DFT results

Task: estimate the r2SCAN+rVV10 result for MoCl5 adsorbed on a full inhibitor layer of (dimethylamino)trimethylsilane (bound by SiMe3(NMe2) + H* → SiC3H9* + C2H7N; 0.7 per nm²) on model SiOCH: methylated a-SiO2, 2.8 Si-CH3 nm⁻², 1.4 OH nm⁻² (lateral cell area: 1.45 nm²) (remark: one patch of a glass that a learned potential made; the slab may have a lower form).
Answer: shortest distance from the molecule's Cl to the surface's H 2.75 Å, height of the precursor's Mo above the undisturbed layer's top heavy atom -0.6 Å and net Bader charge of the adsorbed molecule 0.00 e

Q: What does HSE06 ΔSCF on r2SCAN geometries give for an O atom (of a hydroxyl; neighbours Zn at 1.95 Å (which has 4 O), Zn at 2.07 Å (4 O), In at 2.35 Å (6 O); H at 0.969 Å; 0.97 Å from the defect) at interstitial H (charge +1; as a hydroxyl; nearest metals Zn at 2.4 Å, Zn at 2.5 Å, In at 2.7 Å, Ga at 3.5 Å and In at 3.6 Å) in reduced-density amorphous InGaZnO4 (ρ = 5.24 g cm⁻³) (remark: a learned potential made the glass; without the cell's charged background, about 0.2 eV higher per unit of positive charge)?
A: The core-level O 1s binding-energy shift (relative to its element's mean in the defect-free film) is 2.07 eV.